Computed values

Mo6S8Tb (R-3) was studied in r2SCAN, where its bulk elastic modulus equals 96 GPa. Ba6S14Zn6Zr (I4/mcm) was studied in HSEsol, where its net spin moment equals 0.00 μB per atom. HfNa3O5Tb (C2/c) was studied in r2SCAN, where its atomic volume equals 12.9 A^3/atom. Within r2SCAN+rVV10, Nb2Te5Zn2 (Cm) is found to have an atomic volume of 26.9 A^3/atom. In experiments on As2SSe2 (amorphous), the optical gap is 1.62 eV (298 K, glass; edge at 15% transmission, 0.178 cm thick (absorption about 8 cm-1), optical transmission). As2SSe2 (C2/m) was studied in G0W0 with spin-orbit coupling, where its calculated band gap equals 1.11 eV. Within r2SCAN, Mn3Pd (P63/mmc) is found to have a mass per unit volume of 7.67 g cm⁻³, a signed distance to the hull of all other phases (positive above) of 19 meV/atom, a cohesive energy of 3.70 eV atom⁻¹ and a D(E_F) of 0.52 per eV per atom. Within HSE06, AlInO3 (R3c) is found to have a calculated band gap of 4.22 eV. Within r2SCAN, Ba3Ca2O5 (Cm) is found to have an atomic volume of 18.3 A^3/atom. Within r2SCAN, Fe5Pd (P4/mmm) is found to have an E_form of -0.04 eV atom⁻¹. Bi2Fe2O7 (P1) was studied in r2SCAN+U, where its atomic volume equals 12.6 A^3/atom. Ir3Mn5Pd4 (P4/mmm) was studied in r2SCAN, where its maximum local moment m_max equals 3.97 μ_B, its magnetisation μ_0M equals 0.29 T, its abs(P(E_F)) equals 12 % and its energy gain of the FM state over the most stable alternative spin configuration equals -206 meV per magnetic atom. HfMn3N5Sr (Cmcm) was studied in r2SCAN, where its atomic volume equals 12.8 A^3/atom.